Within perturbation theory (r2SCAN), AlGaRb2Sn4 (space group P21, monoclinic) (temperature: 900, bands: hse06, carriers: holes, doping: 19) is found to have an electronic permittivity, as AMSET was given it of 19.6.

N5ScZr4 (space group I4/m, tetragonal) was studied in r²SCAN, where its bulk modulus equals 255 GPa.

La3Sb2Te3 (space group I4/mmm, tetragonal) was studied in r2SCAN+rVV10, where its density equals 6.50 g/cm³, its energy above competing phases equals 25 meV/atom, its cohesive energy equals 4.83 eV/atom and its states at Fermi level equals 0.19 per eV per atom.

Within a learned potential, on a structure that the potential relaxed and DFT didn't, Pd3H2Se (space group I4/mmm) is found to have a volume by a learned potential, on a structure that it relaxed and DFT didn't of 11.98 Å³ per atom, a formation energy by a learned potential, on a structure that it relaxed and DFT didn't of -0.094 eV per atom and an energy above rivals by a learned potential, on a structure that it relaxed and DFT didn't of 91 meV per atom.

Within r²SCAN, the (01-15) facet of GaS4Sc2 (space group R-3m, rhombohedral) (remark: may be polar) is found to have a surface energy of 0.43 J/m2.

Within at 0 K, r2SCAN, HfN4TiZn2 (space group Pc, monoclinic) is found to have a largest clamped Pockels coefficient r of 2.98 pm/V, a largest clamped n³r over the permittivity along the field of 3.67 pm/V and a clamped n³r in the best direction of 53.3 pm/V.

NiSi2 (space group Fm-3m, cubic) (spin-orbit: if heavy) was studied in isotropic Eliashberg theory in r2SCAN, where its superconducting temperature by isotropic Eliashberg theory in r2SCAN, with any correction for spin-orbit coupling equals 0.0 K.

Ag2In7Zn (space group I4/mmm, tetragonal) was studied in r²SCAN, where its calculated band gap equals 0.00 eV.

BiF4H12N3Pb3Te4 (space group P3m1, trigonal) was studied in HSE, where its calculated band gap equals 1.10 eV.

Cl2MgP2Si2 (space group R-3m, rhombohedral) (temperature: 300) was studied in Boltzmann equation in r2SCAN+rVV10, where its mean lattice thermal conductivity at 300 K by the Boltzmann equation in r2SCAN equals 29.10 W/(m K), its mean width of the phonons, as a share of their frequency, in r2SCAN with dispersion forces at 300 K equals 1.1 % and its share of the lattice thermal conductivity that is tunnelling between modes at 300 K by the Boltzmann equation in r2SCAN equals 1.00 %.

Within r2SCAN, for the best-conducting or the mean polarisation, Bi2Ca11O11 (space group Pmna, orthorhombic) (remark: above a zero of ε1 at 0.40 eV that is too damped to count) is found to have an energy of the lowest plasmon for the best-conducting or the mean polarisation of 2.69 eV.

NaBe2Bi2 (space group I4/mmm) was studied in r²SCAN, where its density equals 6.52 g/cm³, its energy above competing phases equals 202 meV/atom, its cohesive energy equals 2.60 eV/atom and its states at Fermi level equals 0.15 per eV per atom.

LaSn3P3 (space group C2/m) was studied in HSE, where its density equals 5.18 g/cm³ and its energy above competing phases equals 65 meV/atom.

Ge2Si2IBr (space group P3m1) (temperature: 300, bands: hse06, carriers: electrons, doping: 19) was studied in strained cells' stresses (r2SCAN+rVV10), where its longitudinal modulus, as AMSET was given it equals 65 GPa.

When NTa2 (phase not stated) is measured, the density is 15.42 g/cm³ (300 K). NTa2 (space group P63/mmc, hexagonal) was studied in r²SCAN, where its density equals 15.53 g/cm³, its cohesive energy equals 7.69 eV/atom and its states at Fermi level equals 0.492 per eV per atom.

Within Boltzmann equation in PET-OMat, on a structure that the potential relaxed and DFT didn't, Au3CuFe4O8 (space group R-3m, rhombohedral) (temperature: 300, grain: 50) is found to have a share of the heat-carrying phonons' scattering that is by four-phonon collisions at 300 K by the Boltzmann equation in a learned potential of 11.0 %, a free path beyond which half of the heat is carried at 300 K by the Boltzmann equation in a learned potential of 103.3 nm, a lattice thermal conductivity along a at 300 K by the Boltzmann equation in a learned potential of 9.56 W/(m K), a lattice thermal conductivity along b at 300 K by the Boltzmann equation in a learned potential of 9.56 W/(m K), a lattice thermal conductivity along c at 300 K by the Boltzmann equation in a learned potential of 22.72 W/(m K) and a mean lattice thermal conductivity in grains of 50 nm at 300 K by the Boltzmann equation in a learned potential of 5.55 W/(m K).